tetragonal TaMnIr2 [P4/mmm], Va_{Mn}^{0}, 32-atom cell; PBEsol+DMFT; long-time d-shell moment in the paramagnet (maximum over sites): 2.662 μB; largest instantaneous d-shell moment m_inst: 3.049 μB
rhombohedral PdBi2MnO6 [R3], Cr_{Mn}, 1 in 4; PBEsol+DMFT (remark: not the ground state); long-time d-shell moment in the paramagnet (maximum over sites): 3.054 μB; largest instantaneous d-shell moment m_inst: 3.238 μB